Calculated properties

Task: estimate the transition-state theory on CCSD(T)//PBE0-D3(BJ) result for the gas-phase reaction AlMe2(OiPr) → AlMe2(OH) + propene (remark: not checked against measurements).
Answer: log10 of the high-pressure rate constant in s⁻¹ (200 °C) -16.3, log10 of the high-pressure rate constant in s⁻¹ (300 °C) -11.0 and log10 of the high-pressure rate constant in s⁻¹ (400 °C) -7.3

Q: What does HSE06 on r2SCAN geometries give for an O atom (bonded to 1 Ga and 2 Zn; to 2 Ga and 1 Zn without the defect; 3.53 Å from the defect) at an O vacancy (charge 0; the missing O was bonded to 2 Ga and 1 Zn; nearest metals Ga at 1.4 Å, Ga at 1.4 Å, Zn at 2.1 Å, In at 3.1 Å and Zn at 3.2 Å) in amorphous 1:1:2 indium-gallium-zinc oxide (remark: such values missed their lab check; a learned potential made the glass)?
A: The quadrupole coupling C_Q of ¹⁷O is -4.42 MHz.

Task: estimate the RPBE//r2SCAN+rVV10 result for the reaction OH(surface) + 1/2 Cl2(g) → Cl(surface) + 1/2 O2(g) + 1/2 H2(g) on α-cristobalite SiO2(101) with 4.9 single silanols per nm², after replacing 4.9 OH per nm² by Cl (surface area of 1.63 nm² per cell) (remark: not checked against measurements).
Answer: mean reaction energy (from zero up to this coverage) 1.61 eV

Q: What does r2SCAN+rVV10 on rescaled r2SCAN geometries give for O trapped at a vacancy of N in TaN (P-62m) (O next to 5 Ta) (remark: not checked against measurements)?
A: The binding energy of interstitial O to the vacancy (positive if they attract, without zero-point energy) is 2.00 eV and the binding energy of interstitial O to the vacancy (positive if they attract, with zero-point energy from r2SCAN) is 2.04 eV.